Crystal & System & Method & Remark & Average distance from O to its nearest neighbors [Å] & Displacement of the O atom from its ideal lattice site [Å] & Average nearest-neighbor distance of the replaced atom in the undoped crystal [Å] \\
\hline
oxygen-doped cubic BN (space group F-43m), 1.56% N-site substitution, 1.3×10²¹ cm⁻³ & periodic doping, neutral charge state, lattice vectors held at pristine r2SCAN values, -43m symmetry at the dopant & r2SCAN & not checked against measurements & 1.659 & 0.00 & 1.563 \\